Simulation summary

Boltzmann equation in PET-MAD, on a structure that the potential relaxed and DFT didn't predicts that HgBe3Te4 (space group P-4m2) (temperature: 300) has a mean lattice thermal conductivity at 300 K by the Boltzmann equation in a learned potential of 4.68 W/(m K), a lattice thermal conductivity in its best direction at 300 K by the Boltzmann equation in a learned potential of 5.97 W/(m K), a lattice thermal conductivity in its worst direction at 300 K by the Boltzmann equation in a learned potential of 2.08 W/(m K), a ratio of the best direction's lattice thermal conductivity to the worst's at 300 K by the Boltzmann equation in a learned potential of 2.87, a mean lattice thermal conductivity with one isotope of each element at 300 K by the Boltzmann equation in a learned potential of 4.89 W/(m K) and a mean width of the phonons, as a share of their frequency, at 300 K by the Boltzmann equation in a learned potential of 1.31 %.

Meep, on r²SCAN with the gap of HSE06 predicts that SrHoNiH5 (space group P21/c) has a wire-grid extinction ratio at 193 nm of 33.1 dB and a wire-grid transmittance at 193 nm of 30 %.

r²SCAN gives TiAl3 (space group I4/mmm) a ratio of the second-greatest to the greatest of the three principal plasma energies of 1, a share of sunlight that a flat surface absorbs of 45 %, a transmittance of daylight through a film 10 nm thick of 16 %, a plasmonic quality −ε1/ε2 at 350 nm of 0.00, a reflectance at 350 nm of 51 % and a contrast of the reflectance between polarisations at 350 nm of 8 points.

r²SCAN predicts that a (001)-oriented AgGaGeSiP4 surface (space group I-4) (remark: may be polar) has a surface energy of 0.90 J/m².

r²SCANh predicts that Pb4Zr3TiO12 (space group Pm) (remark: without LO-TO splitting) has a top optical phonon of 785 cm⁻¹.

r²SCAN+rVV10 gives La7Te8 (space group P4332) a net moment of 0.00 μB per atom.

r²SCAN predicts that ordered Hg0.5Cd0.5Te (space group R3m) has a net moment of 0.00 μB per atom.

r²SCAN+rVV10 gives Pb3HfSn2O9 (space group P-3) a density of 7.97 g/cm³, an energy above competing phases of 66 meV/atom and a cohesive energy of 5.25 eV/atom.

anisotropic Eliashberg theory in r²SCAN predicts that SrPt2B2C (space group I4/mmm) has a superconducting temperature by anisotropic Eliashberg theory in r2SCAN of 0.0 K.

r²SCAN+rVV10 predicts that Hg4Ga2Te6IBr (space group Pm) has an energy of formation of -0.32 eV per atom.

r²SCAN+rVV10 predicts that NaBi (space group P4/mmm) has a volume of 27.6 Å³ per atom.

r²SCAN predicts that Li2TaNbO4 (space group Pmma) has a density of 7.68 g/cm³, an energy above competing phases of -3 meV/atom and a cohesive energy of 6.21 eV/atom.